At the HSE level, Cu1 La1 Sb1 [I4_1md] (fixed LaPtSb cell) shows a N(E) within ~0.2 eV of EF of 0.515 states/eV per atom.